Within r²SCAN, TiRhCuGa (F$\bar{4}$3m, #216) (remark: metallic, and in good metals electrons carry most of the heat) is found to have a bulk-to-shear modulus ratio of 4.24, a longitudinal sound velocity of 5.27 km s⁻¹, a transverse sound velocity of 2.23 km s⁻¹, a Debye-averaged speed of sound of 2.52 km s⁻¹, a Debye temperature T$_{D}$ of 313 K and a lower limit of lattice thermal conductivity of 0.94 W/(m K).
Within r²SCAN, MoPd$_{12}$Sn$_{3}$ (P4/mmm, #123) (remark: metallic, and in good metals electrons carry most of the heat) is found to have a bulk-to-shear modulus ratio of 2.61, a longitudinal sound velocity of 4.83 km s⁻¹, a transverse sound velocity of 2.43 km s⁻¹, a Debye-averaged speed of sound of 2.73 km s⁻¹, a Debye temperature T$_{D}$ of 324 K and a lower limit of lattice thermal conductivity of 0.86 W/(m K).